Computed values

According to harmonic transition-state theory on r²SCAN+rVV10//rev-vdW-DF2, the reaction MoO2(NH3)Cl2* → MoO2Cl2* + NH3* on Mo/N-terminated β-Mo2N(001) (remark: the same calculation in rev-vdW-DF2 missed its lab check on barriers) has a log10 of the forward rate constant in s⁻¹ (200 °C) of 3.8, a log10 of the forward rate constant in s⁻¹ (300 °C) of 5.6 and a log10 of the forward rate constant in s⁻¹ (400 °C) of 6.8. At the harmonic transition-state theory on rev-vdW-DF2 level, the reaction Ni(tmeda)Cl2* → Ni(CH3N(CH2)CH2CH2N(CH3)CH3)Cl2* + H* on Al/Ni-terminated NiAl(110) (tmeda: tetramethylethylenediamine) (remark: this method missed its lab check on barriers; the barrier may be too low, as DFT didn't follow the whole path) shows a log10 of the forward rate constant in s⁻¹ (200 °C) of -0.1, a log10 of the forward rate constant in s⁻¹ (300 °C) of 2.1, a log10 of the forward rate constant in s⁻¹ (400 °C) of 3.7, a log10 of the backward rate constant in s⁻¹ (300 °C, per site at unit coverages) of -1.2 and a log10 of the reaction probability per collision from the gas (300 °C) of -0.9. According to harmonic transition-state theory on optB88-vdW//rev-vdW-DF2, the reaction PH3* → PH2* + H* on Al/Ir-terminated IrAl(110) (remark: the same calculation in rev-vdW-DF2 missed its lab check on barriers) has a log10 of the forward rate constant in s⁻¹ (200 °C) of 8.2, a log10 of the forward rate constant in s⁻¹ (300 °C) of 8.8, a log10 of the forward rate constant in s⁻¹ (400 °C) of 9.3, a log10 of the backward rate constant in s⁻¹ (300 °C, per site at unit coverages) of 2.7 and a log10 of the reaction probability per collision from the gas (300 °C) of 0.0. According to harmonic transition-state theory on rev-vdW-DF2, the step in which adsorbed CH3NC and adsorbed O react to give adsorbed CH2NC and adsorbed OH on Ni(111) (remark: this method missed its lab check on barriers) has a log10 of the forward rate constant in s⁻¹ (200 °C, per site at unit coverages) of 0.8, a log10 of the forward rate constant in s⁻¹ (300 °C, per site at unit coverages) of 2.7, a log10 of the forward rate constant in s⁻¹ (400 °C, per site at unit coverages) of 4.0 and a log10 of the backward rate constant in s⁻¹ (300 °C, per site at unit coverages) of 8.3. At the harmonic transition-state theory on rev-vdW-DF2 level, SiH3SiH2(ads) → SiH3(ads) + SiH2(ads) on mixed-terminated (Co/Si) CoSi2(110) (remark: this method missed its lab check on barriers; a bond is so stretched that an adsorbate may be little more than its pieces; the barrier may be far too high, as the path may not begin at the reactant's lowest pose; an earlier saddle may be higher) shows a log10 of the forward rate constant in s⁻¹ (200 °C) of 6.9, a log10 of the forward rate constant in s⁻¹ (300 °C) of 7.9 and a log10 of the forward rate constant in s⁻¹ (400 °C) of 8.6. At the harmonic transition-state theory on RPBE//rev-vdW-DF2 level, cleavage of hydrogen from surface-bound SiHBr3, with SiBr3 and H both staying adsorbed, on NbSi2(10-12) terminated by silicon (remark: no saddle was found on the path; the reactant is unbound in this method, so this means little) shows a log10 of the forward rate constant in s⁻¹ (200 °C) of 13.0, a log10 of the forward rate constant in s⁻¹ (300 °C) of 13.1 and a log10 of the forward rate constant in s⁻¹ (400 °C) of 13.1. At the harmonic transition-state theory on optB88-vdW//rev-vdW-DF2 level, the reaction Ru(MeCp)* + O* → Ru(cyclo[C(CH2)CHCHCHCH])* + OH* on Ru(0001) (remark: the same calculation in rev-vdW-DF2 missed its lab check on barriers; no saddle was found on the path) shows a log10 of the forward rate constant in s⁻¹ (200 °C, per site at unit coverages) of -2.8, a log10 of the forward rate constant in s⁻¹ (300 °C, per site at unit coverages) of 0.0, a log10 of the forward rate constant in s⁻¹ (400 °C, per site at unit coverages) of 2.0 and a log10 of the backward rate constant in s⁻¹ (300 °C, per site at unit coverages) of 7.6. According to harmonic transition-state theory on optB88-vdW//rev-vdW-DF2, *SiFI2 → *SiI2 + *F on the Co/Si-terminated CoSi(100) facet (remark: the same calculation in rev-vdW-DF2 missed its lab check on barriers) has a log10 of the forward rate constant in s⁻¹ (200 °C) of -4.9, a log10 of the forward rate constant in s⁻¹ (300 °C) of -1.7, a log10 of the forward rate constant in s⁻¹ (400 °C) of 0.5 and a log10 of the backward rate constant in s⁻¹ (300 °C, per site at unit coverages) of 0.2. According to harmonic transition-state theory on rev-vdW-DF2, *HfCl4 → *HfCl3 + *Cl on the Hf/N-terminated HfN(100) facet (remark: this method missed its lab check on barriers; the program warned about an electronic state) has a log10 of the forward rate constant in s⁻¹ (200 °C) of 0.2, a log10 of the forward rate constant in s⁻¹ (300 °C) of 2.4, a log10 of the forward rate constant in s⁻¹ (400 °C) of 4.0, a log10 of the backward rate constant in s⁻¹ (300 °C, per site at unit coverages) of 8.7 and a log10 of the reaction probability per collision from the gas (300 °C) of 0.0. According to harmonic transition-state theory on optB88-vdW//rev-vdW-DF2, the reaction SiHF2* → SiHF* + F* on Mo(321) (remark: the same calculation in rev-vdW-DF2 missed its lab check on barriers) has a log10 of the forward rate constant in s⁻¹ (200 °C) of 9.6, a log10 of the forward rate constant in s⁻¹ (300 °C) of 10.3, a log10 of the forward rate constant in s⁻¹ (400 °C) of 10.7 and a log10 of the backward rate constant in s⁻¹ (300 °C, per site at unit coverages) of 4.1. According to harmonic transition-state theory on r²SCAN+rVV10//rev-vdW-DF2, the reaction Ti(N(CH3)2)2(C2H5)Cl* → Ti(N(CH3)2)2Cl* + C2H5* on Al-terminated γ-TiAl(110) (remark: the same calculation in rev-vdW-DF2 missed its lab check on barriers; the energy of spin polarization is rev-vdW-DF2's; the slab's lower magnetic state isn't used) has a log10 of the forward rate constant in s⁻¹ (200 °C) of 6.4, a log10 of the forward rate constant in s⁻¹ (300 °C) of 7.7, a log10 of the forward rate constant in s⁻¹ (400 °C) of 8.7 and a log10 of the backward rate constant in s⁻¹ (300 °C, per site at unit coverages) of 5.1. At the harmonic transition-state theory on RPBE//rev-vdW-DF2 level, the reaction CH3C* → CH2C* + H* on Al/Rh-terminated RhAl(110) shows a log10 of the forward rate constant in s⁻¹ (200 °C) of 3.6, a log10 of the forward rate constant in s⁻¹ (300 °C) of 5.0, a log10 of the forward rate constant in s⁻¹ (400 °C) of 6.0 and a log10 of the backward rate constant in s⁻¹ (300 °C, per site at unit coverages) of 7.0. According to harmonic transition-state theory on r²SCAN+rVV10//rev-vdW-DF2, the reaction CH3* → CH2* + H* on Pt(111) (remark: the same calculation in rev-vdW-DF2 missed its lab check on barriers) has a log10 of the forward rate constant in s⁻¹ (200 °C) of 6.4, a log10 of the forward rate constant in s⁻¹ (300 °C) of 7.3, a log10 of the forward rate constant in s⁻¹ (400 °C) of 8.0 and a log10 of the backward rate constant in s⁻¹ (300 °C, per site at unit coverages) of 7.0. According to harmonic transition-state theory on RPBE//rev-vdW-DF2, the reaction MoH(Cp)* → Mo(Cp)* + H* on Si-terminated tetragonal MoSi2(112) has a log10 of the forward rate constant in s⁻¹ (200 °C) of 12.6, a log10 of the forward rate constant in s⁻¹ (300 °C) of 12.8, a log10 of the forward rate constant in s⁻¹ (400 °C) of 12.8 and a log10 of the backward rate constant in s⁻¹ (300 °C, per site at unit coverages) of 4.8. According to harmonic transition-state theory on RPBE//rev-vdW-DF2, Rh(PF3)(ads) → Rh(ads) + PF3(ads) on Rh(211) (remark: no saddle, as the path falls straight to the products) has a log10 of the forward rate constant in s⁻¹ (200 °C) of 10.9, a log10 of the forward rate constant in s⁻¹ (300 °C) of 11.1, a log10 of the forward rate constant in s⁻¹ (400 °C) of 11.3 and a log10 of the backward rate constant in s⁻¹ (300 °C, per site at unit coverages) of 10.3. According to harmonic transition-state theory on r²SCAN+rVV10//rev-vdW-DF2, the decomposition of AlH(CH3)2F* to Al(CH3)2F* + H* over aluminum-terminated RuAl(100) with preadsorbed fluorine (13.0 atoms/nm²) (1.07 nm² cell) (remark: the same calculation in rev-vdW-DF2 missed its lab check on clean surfaces' barriers; the surface itself rearranges; the layer rearranges into a higher form than its reference, and a lower one may exist; no saddle, and the path may rise further) has a log10 of the forward rate constant in s⁻¹ (200 °C) of 5.1, a log10 of the forward rate constant in s⁻¹ (300 °C) of 6.5 and a log10 of the forward rate constant in s⁻¹ (400 °C) of 7.5. At the harmonic transition-state theory on rev-vdW-DF2 level, Ta(CH3O)(NH)* → Ta(CH3O)N* + H* on the N-terminated ε-TaN(10-11) surface (remark: this method missed its lab check on barriers) shows a log10 of the forward rate constant in s⁻¹ (200 °C) of 6.6, a log10 of the forward rate constant in s⁻¹ (300 °C) of 7.7, a log10 of the forward rate constant in s⁻¹ (400 °C) of 8.5 and a log10 of the backward rate constant in s⁻¹ (300 °C, per site at unit coverages) of 0.6. According to harmonic transition-state theory on optB88-vdW//rev-vdW-DF2, the reaction NH3* + Br* → NH2* + HBr* on Si-terminated TaSi2(10-12) (remark: the same calculation in rev-vdW-DF2 missed its lab check on barriers) has a log10 of the forward rate constant in s⁻¹ (200 °C, per site at unit coverages) of 0.7, a log10 of the forward rate constant in s⁻¹ (300 °C, per site at unit coverages) of 2.9, a log10 of the forward rate constant in s⁻¹ (400 °C, per site at unit coverages) of 4.4 and a log10 of the backward rate constant in s⁻¹ (300 °C, per site at unit coverages) of 8.1. At the harmonic transition-state theory on RPBE//rev-vdW-DF2 level, SiF3CH3* → CH3* + SiF3* on Si-terminated NiSi2(111) (remark: the reactant is unbound in this method, so this means little) shows a log10 of the forward rate constant in s⁻¹ (200 °C) of -10.3, a log10 of the forward rate constant in s⁻¹ (300 °C) of -6.5 and a log10 of the forward rate constant in s⁻¹ (400 °C) of -3.8. At the harmonic transition-state theory on optB88-vdW//rev-vdW-DF2 level, the reaction cyclo[C(CH2)CCHCHCH]* → cyclo[C(CH)CCHCHCH]* + H* on Si-terminated PtSi(011) (axes b < a < c) (remark: the same calculation in rev-vdW-DF2 missed its lab check on barriers) shows a log10 of the forward rate constant in s⁻¹ (200 °C) of 0.3, a log10 of the forward rate constant in s⁻¹ (300 °C) of 2.6, a log10 of the forward rate constant in s⁻¹ (400 °C) of 4.2 and a log10 of the backward rate constant in s⁻¹ (300 °C, per site at unit coverages) of 0.4. At the harmonic transition-state theory on optB88-vdW//rev-vdW-DF2 level, CH* + O* → OH* + C* on the Cu(111) surface (remark: the same calculation in rev-vdW-DF2 missed its lab check on barriers) shows a log10 of the forward rate constant in s⁻¹ (200 °C, per site at unit coverages) of -4.2, a log10 of the forward rate constant in s⁻¹ (300 °C, per site at unit coverages) of -1.2, a log10 of the forward rate constant in s⁻¹ (400 °C, per site at unit coverages) of 1.0 and a log10 of the backward rate constant in s⁻¹ (300 °C, per site at unit coverages) of 5.0. At the harmonic transition-state theory on r²SCAN+rVV10//rev-vdW-DF2 level, the elementary step CH3OH* + * → CH2OH* + H* on θ-CuAl2(001) with Al termination (remark: the same calculation in rev-vdW-DF2 missed its lab check on barriers) shows a log10 of the forward rate constant in s⁻¹ (200 °C) of -3.3, a log10 of the forward rate constant in s⁻¹ (300 °C) of -0.6, a log10 of the forward rate constant in s⁻¹ (400 °C) of 1.3, a log10 of the backward rate constant in s⁻¹ (300 °C, per site at unit coverages) of 2.4 and a log10 of the reaction probability per collision from the gas (300 °C) of -9.4. At the harmonic transition-state theory on r²SCAN+rVV10//rev-vdW-DF2 level, Ta(CH3O)4* → Ta(CH3O)3* + CH3O* on Al-terminated Al3Ta(110) (remark: the same calculation in rev-vdW-DF2 missed its lab check on barriers) shows a log10 of the forward rate constant in s⁻¹ (200 °C) of 1.8, a log10 of the forward rate constant in s⁻¹ (300 °C) of 4.0, a log10 of the forward rate constant in s⁻¹ (400 °C) of 5.5 and a log10 of the backward rate constant in s⁻¹ (300 °C, per site at unit coverages) of 7.6. At the harmonic transition-state theory on r²SCAN+rVV10//rev-vdW-DF2 level, CH3CH2CH3(a) → CH3CH2CH2(a) + H(a) on the Ir(111) facet (remark: the same calculation in rev-vdW-DF2 missed its lab check on barriers) shows a log10 of the forward rate constant in s⁻¹ (200 °C) of 7.5, a log10 of the forward rate constant in s⁻¹ (300 °C) of 8.3, a log10 of the forward rate constant in s⁻¹ (400 °C) of 8.9, a log10 of the backward rate constant in s⁻¹ (300 °C, per site at unit coverages) of 6.7 and a log10 of the reaction probability per collision from the gas (300 °C) of -2.3. At the harmonic transition-state theory on RPBE//rev-vdW-DF2 level, CH3N(CH)NH2* → CH3NCH* + NH2* on Co(0001) shows a log10 of the forward rate constant in s⁻¹ (200 °C) of 9.7, a log10 of the forward rate constant in s⁻¹ (300 °C) of 10.4, a log10 of the forward rate constant in s⁻¹ (400 °C) of 10.9 and a log10 of the backward rate constant in s⁻¹ (300 °C, per site at unit coverages) of -5.0. According to harmonic transition-state theory on RPBE//rev-vdW-DF2, *Ti(NH3)F2 → *Ti(NH2)F2 + *H on the N/Ti-terminated TiN(100) facet (remark: the barrier may be too low, as DFT didn't follow the whole path) has a log10 of the forward rate constant in s⁻¹ (200 °C) of 6.2, a log10 of the forward rate constant in s⁻¹ (300 °C) of 7.3, a log10 of the forward rate constant in s⁻¹ (400 °C) of 8.0 and a log10 of the backward rate constant in s⁻¹ (300 °C, per site at unit coverages) of 7.3. At the harmonic transition-state theory on rev-vdW-DF2 level, the SiClF3* → SiClF2* + F* step on the Ni-terminated δ-Ni2Si(100) slab (axes b < a < c) (remark: this method missed its lab check on barriers; DFT didn't follow the whole path) shows a log10 of the forward rate constant in s⁻¹ (200 °C) of 4.3, a log10 of the forward rate constant in s⁻¹ (300 °C) of 5.6, a log10 of the forward rate constant in s⁻¹ (400 °C) of 6.6, a log10 of the backward rate constant in s⁻¹ (300 °C, per site at unit coverages) of 1.9 and a log10 of the reaction probability per collision from the gas (300 °C) of -6.4. At the harmonic transition-state theory on optB88-vdW//rev-vdW-DF2 level, MoCl4(a) + Si(a) → MoCl3(a) + SiCl(a) on Mo3Si(110) (Si-terminated) (remark: the same calculation in rev-vdW-DF2 missed its lab check on barriers) shows a log10 of the forward rate constant in s⁻¹ (200 °C, per site at unit coverages) of 6.9, a log10 of the forward rate constant in s⁻¹ (300 °C, per site at unit coverages) of 8.0, a log10 of the forward rate constant in s⁻¹ (400 °C, per site at unit coverages) of 8.7 and a log10 of the backward rate constant in s⁻¹ (300 °C, per site at unit coverages) of 4.5. According to harmonic transition-state theory on r²SCAN+rVV10//rev-vdW-DF2, cleavage of hydrogen from surface-bound CHNH, with HCN and H both staying adsorbed, on Al3Ti(110) terminated by aluminum (remark: the same calculation in rev-vdW-DF2 missed its lab check on barriers) has a log10 of the forward rate constant in s⁻¹ (200 °C) of 3.5, a log10 of the forward rate constant in s⁻¹ (300 °C) of 5.3, a log10 of the forward rate constant in s⁻¹ (400 °C) of 6.5 and a log10 of the backward rate constant in s⁻¹ (300 °C, per site at unit coverages) of 4.0. At the harmonic transition-state theory on optB88-vdW//rev-vdW-DF2 level, the reaction Sc(C2H5)Cp2* → ScCp2* + C2H5* on Al/Sc-terminated Al3Sc(111) (remark: the same calculation in rev-vdW-DF2 missed its lab check on barriers; the saddle has no imaginary mode on a rigid slab) shows a log10 of the forward rate constant in s⁻¹ (200 °C) of 12.4, a log10 of the forward rate constant in s⁻¹ (300 °C) of 12.4, a log10 of the forward rate constant in s⁻¹ (400 °C) of 12.4 and a log10 of the backward rate constant in s⁻¹ (300 °C, per site at unit coverages) of 8.4. At the harmonic transition-state theory on RPBE//rev-vdW-DF2 level, *CH3NCH2CHN(CH3)CH3 → *CH3NCH2CHN(CH2)CH3 + *H on the Ni/Si-terminated NiSi(111) facet shows a log10 of the forward rate constant in s⁻¹ (200 °C) of 5.0, a log10 of the forward rate constant in s⁻¹ (300 °C) of 6.6, a log10 of the forward rate constant in s⁻¹ (400 °C) of 7.7 and a log10 of the backward rate constant in s⁻¹ (300 °C, per site at unit coverages) of 3.8. According to harmonic transition-state theory on RPBE//rev-vdW-DF2, the reaction (CH3)2NNH2* + O* → CH3N(CH2)NH2* + OH* on W(110) has a log10 of the forward rate constant in s⁻¹ (200 °C, per site at unit coverages) of -2.8, a log10 of the forward rate constant in s⁻¹ (300 °C, per site at unit coverages) of -0.1, a log10 of the forward rate constant in s⁻¹ (400 °C, per site at unit coverages) of 1.7 and a log10 of the backward rate constant in s⁻¹ (300 °C, per site at unit coverages) of 5.1.